C2H4 adsorbed on hydroxylated monoclinic HfO2(-111), with 2.3 terminal OH, 2.3 bridging OH and 2.3 H2O per nm², coverage 0.76 per nm², intact by r²SCAN+rVV10 (remark: not checked against measurements) -> adsorption energy E_ads (negative = exothermic) -0.46 eV
C [Fd-3m], Mg on C's site next to N on C's site, charge 0, spin 1/2, about Cs symmetry, nucleus: Mg with 1 N at 1.80 Å and 11 C at 1.84 to 2.57 Å, part of the defect, 1.87 Å from the atom with the most spin by r²SCAN on HSE06 geometries -> e²qQ/h for ²⁵Mg 20.9 MHz, net unpaired spin inside the atomic Voronoi polyhedron 0.061 electrons
Ni at the coincidence interface of Mo(110) with Ti(0001), one solute atom per 1.05 nm², matched at 15:14 surface cells, rotated by 0.4°, Ti strained by 1.4% and -0.6% by r2SCAN (remark: not checked against measurements; an idealized interface, with no sites tried inside the Ti; the partner has distorted; may depend strongly on the coverage) -> segregation energy at the preferred site with respect to the substitutional position in bulk Mo (negative = exothermic) -2.01 eV
bixbyite In2O3 [No. 206], Ru_In, at the In site with 6 O neighbors (average distance 2.18 Å), spin moment 3 μB in the +2 charge state and 2 μB in the +1 charge state by HSE06 -> (2+/1+) charge transition level above the VBM 1.34 eV, (2+/1+) charge transition level below the CBM 1.27 eV
HfZrO4 [Pc], La on Zr's site next to a vacancy of O, on the O site with 1 Hf + 2 Zr neighbours at a mean 2.11 Å, net spin 0 μB at charge -1 and 1 μB at charge -2 by HSE06 (remark: one charge is never the lowest (negative U); such energies were too low in their lab check) -> vertical optical ionization energy, electron to the conduction band, initial charge state -2 1.23 eV
tetragonal perovskite BaTiO3, W_Ti by DD-RSH-CAM (remark: the perfect host is probably unstable at 0 K; spin-orbit coupling matters here, and is left out; less sure for a partly filled d or f shell) -> (1+/0) charge transition level below the CBM 0.41 eV
cubic InP [No. 216], In_P, total spin moment of 2 μB in the 0 charge state and 1 μB in the -1 charge state by r2SCAN (remark: this method missed its lab check) -> (0/1−) charge transition level above the VBM 0.78 eV, (0/1−) charge transition level below the CBM 0.25 eV
Si dangling bond (backed by one Ge, one O and one Si) with added SH near the interface of HfO2/SiO2 on Si0.5Ge0.5(001) strained to Si, 0.6 Å deep in Si0.5Ge0.5, from interface 1 at its top (001) face bordering SiO2 by r2SCAN (remark: one site in one model; shallow levels aren't counted; a lower structure may be missing) -> charge state with the lowest formation energy at every Fermi level in the Si0.5Ge0.5 gap 0.00 e
monoclinic As2Se3 [P21/c], Au on As's site, on the 4e site with 3 Se neighbours at a mean 2.43 Å by HSE06 (remark: a lower state may be missing) -> ZPL (e⁻ capture at q = 0) 1.22 eV, relaxation energy for electron capture in charge state 0 0.25 eV, ⟨ħω⟩ (e⁻ capture, initial q = 0) 17 meV, lower-bound Huang-Rhys factor for capture of an electron by the defect with charge 0 15.2, classical energy barrier to non-radiative electron capture by the defect in charge state 0 0.93 eV, PL peak position for radiative electron capture by the 0 charge state 0.97 eV
zincblende Si0.5Ge0.5, (V_Si–B_Si) defect complex, alloy with ordered site occupancy, spin-only moment 1 μ_B at charge state -2, 0 μ_B at charge state -3 by HISS (remark: the spin is unsure; the same atoms are lower as another defect; the pair isn't bound at some charges) -> total mass-weighted distortion ΔQ (-2/-3) 3.30 amu^½ Å, largest atomic displacement between the -2 and -3 charge states 0.27 Å
4H-SiC [No. 186], interstitial H atom neighboring vanadium at the Si position, at the k site of Si, total magnetic moment 1 μ_B for q = -1 and 2 μ_B for q = -2 by HISS (remark: such values missed their lab check) -> Eem for electron capture at q = -1 (vertical, if radiative) 0.71 eV, vertical optical ionization energy, electron to the conduction band, initial charge state -2 1.51 eV, Eem^vert (h⁺ capture, initial q = -2) 2.17 eV, vertical photoionisation energy for hole release from charge state -1 2.97 eV
bare (111)-oriented nickel surface, C atom (in C2H5S; bonded to 3 H and C) of reacted EtSH (split into C2H5S (on Ni) and H (on Ni)), at a coverage of 1.20/nm² by r²SCAN+rVV10 (remark: other products may be lower) -> bond distance R(C–H) 1.09 Å, length of the C–C bond 1.51 Å, height above the topmost non-hydrogen atom of the adsorbate-free surface 3.4 Å
clean Si(001)-2×1, with its top layer of As, neutral Bi atom on Si's site, 2.36 nm² cell by r²SCAN+rVV10 (remark: this method missed its lab check) -> energy of the atom in the second layer relative to the ninth layer -0.78 eV, energy of the atom in the third layer between the dimer rows relative to the ninth layer -0.32 eV, ΔE(9→4) between dimer rows, negative when favorable -0.26 eV, E_seg, 9th → 4th layer, under a dimer row (negative if favorable) 0.28 eV, E_seg, 9th → 6th layer (negative if favorable) -0.01 eV
cubic Y2O3 [Ia-3], Si on Y's site, on the Y site with 6 O neighbours at a mean 2.28 Å, net spin 0 μB at charge +1 and 1 μB at charge 0 by DD-r²SCAN (remark: one charge is never the lowest (negative U)) -> total mass-weighted distortion ΔQ (+1/0) 2.62 amu^½ Å, largest atomic displacement between the +1 and 0 charge states 0.15 Å
α-cristobalite SiO2(101) surface with 4.9 single silanol groups/nm², reaction O-WF5* + H2Se → O-WF4(SeH)* + HF (co-reactant's ligand exchange; following O-H* + WF6 → O-WF5* + HF; the grafted W is bonded to one O of the surface), simulation cell of area 1.63 nm² by r²SCAN+rVV10 -> slab HOMO energy vs. vacuum before reaction -8.51 eV, E_LUMO − E_vac of the slab before reaction -5.16 eV, change in the supercell dipole moment along the outward surface normal from the pre-reaction surface to the TS -0.41 e Å
hydroxylated α-Al2O3(0001) (15.3 bridging OH/nm²), O atom (in a molecule with no bond to the surface; bonded to C; accepting 2 H bonds from O) of intact adsorbed 2,2,6,6-tetramethyl-3,5-heptanedione (enol), at a coverage of 0.73/nm² by HSE06 ΔSCF on r²SCAN+rVV10 geometries (remark: its lab check passed, but had no case like this) -> O 1s BE (vs. E_vac of the adsorbate-free surface, one-point calibration to experiment) 536.44 eV, ΔBE(O 1s) vs. the substrate peak 2.28 eV
reaction AlH3(N(CH3)3)* → AlH3* + N(CH3)3* on Ir(111) precovered with 3.1 acac per nm², 1.61 nm² cell, acac: acetylacetonate by harmonic transition-state theory on RPBE//rev-vdW-DF2 (remark: the layer has a lower arrangement that the search missed; the barrier may be far too high, as the path may not begin at the reactant's lowest pose; the layer rearranges into a higher form than its reference, and a lower one may exist; the search may have missed a lower arrangement of the layer; any barrier to entering the layer is left out; only an estimate, as no saddle converged; may be too fast, as any rise to the separated fragments isn't counted) -> log₁₀ of the reaction probability per gas-surface collision at 300 °C, without blocking by the layer 0.0
Si3N4 on polar-face Al0.25Ga0.75N, Si atom (bonded to 3 N at 1.76 to 1.83 Å and 1 Si at 2.58 Å; 1.3 Å from the defect's centre; 3.3 Å into the amorphous Si3N4 from the interface at the N face (000-1) of Al0.25Ga0.75N) at an N vacancy (charge +1; 4.0 Å into the amorphous Si3N4 from the interface at the N face (000-1) of Al0.25Ga0.75N) in a stack by HSE06 ΔSCF (remark: atoms' shifts narrowly missed their lab check; one small model of the interface; the frozen core made Si's shifts 12% too large in test molecules) -> ΔBE (Si 2p, same atom, with defect minus without) 0.58 eV
luzonite-type Ga0.75Al0.25As, Ni_Ga, ordered alloy by DD-RSH-CAM (remark: may be too deep; less sure for a partly filled d or f shell; this method missed its lab check) -> (0/1−) charge transition level above the VBM 0.03 eV, (0/1−) charge transition level below the CBM 1.86 eV
Zn-on-Hf substitutional defect near the amorphous HfO2/amorphous InGa3Zn2O8 heterointerface, a-HfO2 side, 1.0 Å from interface 1, site with 5 O nearest neighbors by HSE06 (remark: one site in one model; involves a charge at which the stack's own anions bond to each other; this method missed its lab check) -> effective electron correlation energy, U_eff, of the defect in charge state 0 1.02 eV
gallium zinc oxide (amorphous, 5 Ga per 1 Zn), O atom (bonded to 2 Ga; to 2 Ga and 1 Zn without the defect; 1.61 Å from the defect) at interstitial H (charge -1; as a hydroxyl; nearest metals Ga at 2.3 Å, Ga at 2.4 Å, Ga at 2.6 Å, Zn at 2.7 Å and Ga at 3.1 Å) by r2SCAN (remark: not checked against measurements; a learned potential made the glass; metals trap two of the electrons; without the cell's charged background, about 0.2 eV higher per unit of positive charge; with the core hole its sign may differ) -> initial-state contribution to the O 1s binding energy shift from the average over O atoms in the defect-free film -0.49 eV, initial-state O 1s core-level binding energy shift relative to the same atom in the defect-free structure -0.60 eV
pristine (100) face of ZrN, ordered monolayer of the carboxylic acid C19H38O2 (R-COOH → RCOO* + ½ H2, R = octadecyl), areal density 4.77 nm⁻², 1-molecule supercell by rev-vdW-DF2 (remark: this kind of calculation missed its lab check; such changes were mostly too negative) -> ΔΦ 0.17 eV
clean c(4×4)β surface of AlAs(001), reaction Si2H6(g) → SiH3* + SiH3* (dissociative adsorption) at the two atoms of one dimer (bare As and bare As), centre dimer within its dimer block, A = 1.28 nm² by r²SCAN+rVV10 (remark: this method missed its lab check on barriers; other bonds change too) -> backward energy barrier 0.89 eV
otherwise adsorbate-free InN(11-20) surface, reaction NH2* → NH* + H* (decomposition of an adsorbed fragment; the group's H moves to a surface N atom that is three or more bonds from its site, and its N atom bonds to a surface In atom that is two bonds from its site) at two bonded surface atoms (In-NH2 and N-H), surface supercell of 1.40 nm² by r²SCAN+rVV10 -> net charge of the reacting In atom from Bader analysis of the transition state 1.53 e, net charge of the reacting H atom from Bader analysis of the transition state 0.49 e
gaseous BCl(OH)2, name: chlorodihydroxyborane by binary-encounter-Bethe (BEB) theory on Hartree-Fock orbitals with an ωB97M-V threshold (remark: this method missed its lab check) -> maximum total EI cross section 7.66 Å²
one Br atom on suspended monolayer hexagonal BN with a hexavacancy of one ring by rev-vdW-DF2 on r²SCAN+rVV10 geometries (remark: barely checked against measurements) -> BE at the most stable site (vs. gas-phase atom, positive if bound) 3.53 eV, adsorption energy referenced to ½ Br2, at the deepest site -2.29 eV, ΔE vs a pristine-sheet adatom (deepest site) -2.94 eV
bare hexagonal La2O3(0001), C atom (bonded to H, 2 C and Hf; one of 5 alike) of intact adsorbed HfCp(NMe2)3, coverage 0.83 per nm² by HSE06 ΔSCF on r²SCAN+rVV10 geometries (remark: its lab check passed, but had no case like this; a little less sure, as it converged slowly) -> C 1s BE (vs. E_vac of the adsorbate-free surface, one-point calibration to experiment) 289.07 eV
clean rutile TiO2(110), ordered monolayer of the carboxylic acid C11H5F17O2 (R-COOH → RCOO* + H*, R = 1H,1H,2H,2H-perfluorodecyl, H* on a surface anion), areal density 2.61 nm⁻², 1-molecule supercell by optB88-vdW on rev-vdW-DF2 geometries (remark: this kind of calculation missed its lab check; sensitive to the slab's thickness; such changes were mostly too negative) -> surface-dipole contribution to the work function change on coating (vacuum-level step, no band bending) -0.20 eV
LaF3(0001), ligand transfer F* + SOCl2 → Cl* + SOFCl, which hands Cl to a top La atom (originally bonded to 9 F), cell area 1.33 nm² by r²SCAN+rVV10 (remark: not checked against measurements) -> binding energy of the reactant on the surface before reaction (negative if bound) -0.76 eV, energy of the separated products relative to the separated reactants -0.21 eV, reaction energy before product desorption, relative to the separated reactants -0.70 eV, product desorption energy 0.50 eV
zincblende ZnS [No. 216], Y_Zn by r2SCAN -> Bader charge on Y for defect charge state q = +1 1.99 e
ZnInGaO4 [R3m], Ir on Zn's site, ordered model, charge +3 by HSE06 (partly with r²SCAN force constants) + T-matrix (remark: not checked against measurements; the defect's scattering is probably a little low; a charged defect's resonance can depend on the cell's size; the real, disordered material conducts heat much less well) -> lowest resonant phonon-scattering frequency, sharp or broad, from the scattering phase shifts 2.4 THz
orthorhombic NiSi [No. 62], pair of substitutional aluminum atoms on the Si sublattice, MnP-type structure, 96-site supercell, pair separation 3.28 Å, lattice-site separation 3.33 Å, 2 shared host neighbors by PBEsol on rescaled r²SCAN geometries (remark: not checked against measurements) -> binding energy (positive for attraction) -0.013 eV